Calculated properties

Calculations on Cu_N in hexagonal tantalum nitride (Ta5N6) in P63/mcm with r2SCAN meta-GGA yield a partial charge on copper from Bader analysis of 0.06 e, a μ(Cu) of 0.0 μ_B, an Ω_rel of 3.1 Å^3, a minimum Cu-N distance of 2.16 Å and a minimum Cu-Ta distance of 2.58 Å.